DFT results

| Crystal | System | Theory | Remark | Intensity-weighted band centre (harmonic) [cm⁻¹] |
|---|---|---|---|---|
| α-cristobalite SiO2(101) with 4.9 single silanols per nm² | band of the rock of CH3 bonded to N (mixed with the antisymmetric deformation of CH3 bonded to N; the highest in wavenumber of 3 such; 3 modes per cell) at the reacting site after the step La-O-H* + Hf(NMe2)4 → La-O-Hf(NMe2)3* + HNMe2 (earlier: LaCp3 binds at O-H and loses Cp as CpH, then H2O replaces the grafted group's Cp with OH, releasing CpH (twice)), 1.6 nm² cell | rev-vdW-DF2 | such values missed their lab check in r2SCAN+rVV10; other bonds also changed, which the equation doesn't show; the product may have lower forms | 1235 |